{"formula": "monoclinic Cl2SiSr3", "sg": "No. 12", "case": "tellurium incorporated on the chlorine sublattice, 1 of 10 replaced", "xc": "HSE", "calculated maximum gap around the Fermi energy [eV]": 0.353, "calculated E_gap (HOMO-LUMO) [eV]": 0.000}
{"formula": "ZnWO4", "sg": "P2/c", "case": "Ga substituting for W, 25% Ga", "xc": "B1WC", "calculated maximum gap around the Fermi energy [eV]": 2.128, "calculated E_gap (HOMO-LUMO) [eV]": 0.000, "M_tot per cell [μ_B]": 3, "maximum site-projected spin moment [μ_B]": 0.738}